Simulation summary

Crystal  Symmetry  System  Functional  Remark  Result
the Ir adatom on fcc Ir(100)  -  in a larger cell of 175 sites, ideal cut  PBEsol  the same calculation in r2SCAN missed its lab check  diffusion barrier E<sub>m</sub> 0.67 eV
ZrSi2  Cmcm  interstitial Zr  RPBE  the same calculation in r2SCAN missed its lab check on diffusion in compounds; a lower path may exist  energy barrier for migration in the a direction, E<sub>m</sub> 0.65 eV; E<sub>a</sub> for diffusion ∥ a, including the formation energy, stoichiometric material at 300 °C 6.45 eV; energy of the saddle point for a-axis diffusion above the unreconstructed defect configuration 0.65 eV; activation energy for migration along [010] 3.99 eV; E<sub>f</sub> + E<sub>m</sub> for diffusion along [010], stoichiometric crystal at 300 °C 9.79 eV; saddle-point energy relative to the unreconstructed defect, along b 3.99 eV
diffusion of the Al vacancy in bulk θ-CuAl2  -  -  RPBE+D4  the same calculation in r2SCAN missed its lab check  migration activation energy 0.62 eV
orthorhombic titanium disilicide  Fddd, no. 70  vacancy-mediated migration of ruthenium, substitutional on the Ti site, paired with V_Ti, lattice parameters a < b < c  r2SCAN  not checked against measurements; an upper bound; activation energies built on it missed their lab check  activation energy for migration in the [011] direction 4.27 eV; E<sub>m</sub> (3D), upper bound 4.58 eV; highest saddle-point energy for solute jumps, relative to the most stable solute–vacancy pair 4.11 eV
hexagonal molybdenum monophosphide  P-6m2, no. 187  vacancy-mediated migration of cobalt, occupying the Mo lattice site, associated with a missing Mo atom  optB86b-vdW on r2SCAN geometries  not checked against measurements; activation energies built on it missed their lab check  migration barrier within the (001) plane 3.73 eV; E<sub>m</sub> (3D), upper bound 4.54 eV; highest saddle-point energy for solute jumps, relative to the most stable solute–vacancy pair 1.18 eV
diffusion of the interstitial H along the Σ13 (510)[001] symmetric tilt grain boundary in diamond-cubic Si  -  in the +1 charge state  HSE06  not checked against measurements; no finite-size charge correction  migration barrier E<sub>m</sub>, [001] direction 0.91 eV; migration barrier E<sub>m</sub>, [1-50] direction 0.92 eV; lowest activation energy for migration along the boundary minus that in the bulk 0.41 eV
cubic carbon  Fd-3m, no. 227  carbon-vacancy-assisted migration of carbon-site indium, path: the lowest for long-range travel, charge +1  DD-r2SCAN  -  migration barrier E<sub>m</sub> 11.3 eV
Al vacancy on Al/Y-terminated C15 Al2Y(111)  -  ideal bulk truncation, energetically most favorable termination  RPBE  the same calculation in r2SCAN missed its lab check on pure metals' adatoms; a lower path may exist; a lower form of the defect may exist; uses lower magnetic states in which it wasn't relaxed; this ideal face wouldn't be stable in equilibrium  diffusion barrier E<sub>m</sub> 2.30 eV; diffusion activation energy Q = E<sub>f</sub> + E<sub>m</sub>, stoichiometric crystal at 300 °C 3.55 eV
tetragonal dititanium nitride  P4<sub>2</sub>/mnm, no. 136  migration of the molybdenum interstitial  r2SCAN  not checked against measurements; a lower, disordered structure isn't counted  activation energy for migration in the [001] direction 0.41 eV; migration energy for three-dimensional diffusion 0.83 eV; formation energy of the highest transition state for Mo migration, referenced to bulk Mo 6.50 eV
ZrB2  P6/mmm  W migration by the interstitial mechanism  HSE06 on r2SCAN geometries  not checked against measurements; a lower path may be missing; a hybrid on so coarse a k-mesh is unreliable in a metal  migration barrier within the (001) plane 2.31 eV
lutetium vacancy on the lutetium-terminated (100) face of C15-type Al<sub>2</sub>Lu  -  ideal bulk truncation, energetically most favorable termination  PBEsol  the same calculation in r2SCAN missed its lab check on pure metals' adatoms; a lower path may exist; this ideal face wouldn't be stable in equilibrium  migration barrier E<sub>m</sub> along the faster of two orthogonal in-plane axes 2.11 eV; energy barrier to surface migration in the slower of two mutually perpendicular directions 2.82 eV
α-titanium  -  titanium-vacancy-assisted migration of titanium-site copper, path: the lowest for long-range travel within one plane  PBEsol  -  migration barrier E<sub>m</sub> 0.85 eV
diffusion of the Sc self-interstitial along the Σ5 (310)[001] symmetric tilt grain boundary in L12 Al3Sc  -  -  PBEsol  not checked against measurements; the defect's lowest form includes an antisite, and might come apart; a path might leave an antisite behind  migration barrier E<sub>m</sub>, [001] direction 1.79 eV; migration barrier E<sub>m</sub>, [1-30] direction 3.11 eV; lowest activation energy for migration along the boundary minus that in the bulk 0.98 eV; migration barrier in the easiest direction minus the bulk's, plus the segregation energy -2.49 eV
4H-SiC  P63mc  P migration by the vacancy mechanism, path: the lowest for long-range travel within one plane, on Si's site, paired with a vacancy of Si, charge -2  r2SCAN  not checked against measurements  migration barrier E<sub>m</sub> 3.42 eV
cubic titanium(III) nitride  Fm-3m, no. 225  vacancy-mediated migration of iron, occupying the Ti lattice site, associated with a missing Ti atom  optB86b-vdW on r2SCAN geometries  not checked against measurements; activation energies built on it missed their lab check  migration energy for three-dimensional diffusion 3.04 eV; highest saddle-point energy for solute jumps, relative to the most stable solute–vacancy pair 1.47 eV
orthorhombic ZrAl  Cmcm, no. 63  V<sub>Al</sub> center  RPBE  the same calculation in r2SCAN missed its lab check on diffusion in compounds; a lower path may exist  activation energy for migration along [010] 4.49 eV; E<sub>f</sub> + E<sub>m</sub> for diffusion along [010], stoichiometric crystal at 300 °C 6.48 eV
Al5W  P6322  Al-W divacancy  r2SCAN  this method missed its lab check on diffusion in compounds; a lower path may exist; uses lower magnetic states in which it wasn't relaxed  basal-plane migration energy 3.89 eV; E<sub>a</sub> for diffusion in the a–b plane, formation energy included, stoichiometric material at 300 °C 7.02 eV; migration energy in the basal plane, referenced to the lowest-energy metastable state on the migration path 3.52 eV
β-Ga2O3  C2/m  Au migration by the interstitial mechanism, path: the lowest for long-range travel along one line, charge +1  PBEsol  not checked against measurements  migration barrier E<sub>m</sub> 0.68 eV; migration volume (positive if pressure raises the barrier) 0.4 Å³; dE_m/dε for in-plane biaxial strain, (001) plane (ε > 0 in tension) 14 meV/%; dE_m/dε (uniaxial stress ∥ [100], tensile ε > 0) -19 meV/%
monoclinic hafnium(IV) oxide  P2<sub>1</sub>/c, no. 14  oxygen-vacancy-assisted migration of oxygen-site nitrogen, path: the lowest for long-range travel along one line, charge +1  HSE06  not checked against measurements  migration barrier E<sub>m</sub> 2.43 eV
hexagonal tantalum disilicide  P6<sub>2</sub>22, no. 180  vacancy-mediated migration of gold, occupying the Ta lattice site, associated with a missing Ta atom  RPBE on r2SCAN geometries  not checked against measurements; an upper bound; activation energies built on it missed their lab check  activation energy for migration in the [010] direction 5.08 eV; upper bound on the migration barrier within the (100) plane 5.19 eV; E<sub>m</sub> (3D), upper bound 5.27 eV; highest saddle-point energy for solute jumps, relative to the most stable solute–vacancy pair 4.16 eV
c-diindium trioxide  -  migration of the ruthenium interstitial, path: the lowest for long-range travel, charge +2  r2SCAN  a change of spin could lower the barrier; a doubtful electronic state; not checked against measurements  migration barrier E<sub>m</sub> 2.20 eV; migration volume (positive if pressure raises the barrier) 9.5 Å³
monoclinic ZrO2  P21/c  Si migration by the vacancy mechanism, path: the lowest for long-range travel within one plane, on Zr's site, paired with a vacancy of Zr, charge -4  PBEsol  not checked against measurements  migration barrier E<sub>m</sub> 4.11 eV
hexagonal niobium(III) nitride  P-6m2, no. 187  vacancy-mediated migration of aluminum, occupying the Nb lattice site, associated with a missing Nb atom  r2SCAN  not checked against measurements; activation energies built on it missed their lab check  migration barrier within the (001) plane 2.70 eV; E<sub>m</sub> (3D), upper bound 3.64 eV; highest saddle-point energy for solute jumps, relative to the most stable solute–vacancy pair 1.03 eV
orthorhombic yttrium monosilicide  Cmcm, no. 63  Y–Si vacancy pair  r2SCAN  this method missed its lab check on diffusion in compounds; a lower path may exist; uses lower magnetic states in which it wasn't relaxed  energy barrier for migration in the a direction, E<sub>m</sub> 2.02 eV; E<sub>a</sub> for diffusion ∥ a, including the formation energy, stoichiometric material at 300 °C 5.47 eV; activation energy for migration along [010] 2.02 eV; E<sub>f</sub> + E<sub>m</sub> for diffusion along [010], stoichiometric crystal at 300 °C 5.47 eV; c-axis migration barrier 1.46 eV; defect formation energy plus migration barrier along the c axis, stoichiometric crystal at 300 °C 4.91 eV
cubic wolfram  Im-3m, no. 229  vacancy-mediated migration of aluminum, occupying the W lattice site, associated with a missing W atom  PBEsol on r2SCAN geometries  not checked against measurements  migration energy for three-dimensional diffusion 1.96 eV; highest saddle-point energy for solute jumps, relative to the most stable solute–vacancy pair 0.59 eV; E<sub>b</sub>(solute–vacancy), with E<sub>b</sub> > 0 for attraction 0.18 eV
cubic cobalt disilicide  Fm-3m, no. 225  migration of the platinum interstitial  optB86b-vdW on r2SCAN geometries  not checked against measurements  migration energy for three-dimensional diffusion 2.84 eV; formation energy of the highest transition state for Pt migration, referenced to bulk Pt 2.50 eV
diffusion of the Si self-interstitial in bulk Pnma NiSi  -  -  r2SCAN+rVV10  the same calculation in r2SCAN missed its lab check; the defect's lowest form includes an antisite, and might come apart  migration activation energy 1.16 eV
wurtzite GaN  P63mc  Cr migration by the interstitial mechanism, path: the lowest for long-range travel within one plane, charge +3  r2SCAN  not checked against measurements  migration barrier E<sub>m</sub> 2.23 eV; migration volume (positive if pressure raises the barrier) 6.0 Å³
tetragonal tungsten silicide  I4/mmm, no. 139  migration of the titanium interstitial  RPBE on r2SCAN geometries  not checked against measurements  migration barrier within the (001) plane 1.05 eV; E<sub>m</sub> (3D), upper bound 2.97 eV
cubic tungsten mononitride  Pm-3m, no. 221  migration of the molybdenum interstitial  optB86b-vdW on r2SCAN geometries  not checked against measurements; a lower path may be missing  migration energy for three-dimensional diffusion 5.40 eV; formation energy of the highest transition state for Mo migration, referenced to bulk Mo 5.55 eV
tetragonal titanium trialuminide  I4/mmm, no. 139  vacancy-mediated migration of indium, occupying the Al lattice site, associated with a missing Al atom  r2SCAN  not checked against measurements; an upper bound; activation energies built on it missed their lab check  migration barrier within the (001) plane 0.98 eV; E<sub>m</sub> (3D), upper bound 1.50 eV; highest saddle-point energy for solute jumps, relative to the most stable solute–vacancy pair 0.76 eV
tetragonal TiAlN<sub>2</sub>  I4<sub>1</sub>/amd, no. 141  migration of the silicon interstitial, ordered phase of the alloy  HSE06 on r2SCAN geometries  not checked against measurements; a lower, disordered structure isn't counted; a hybrid on so coarse a k-mesh is unreliable in a metal  activation energy for migration in the [100] direction 1.46 eV